crystal, symmetry, theory, result
Cu₂Te₃, C2/m, r2SCAN+rVV10, lowest plasmon 16.80 eV
Y3Mg3RhIrCu, P-6, DFT (r2SCAN), lowest plasmon 12.44 eV; width of hyperbolic range 0.00 eV
Ni₂VB₄, Immm, DFT (r2SCAN), lowest plasmon 23.83 eV; width of hyperbolic range 0.00 eV
PdCaAsO₆, P312, DFT (r2SCAN), lowest plasmon 0.52 eV; width of clear window above plasmon 0.05 eV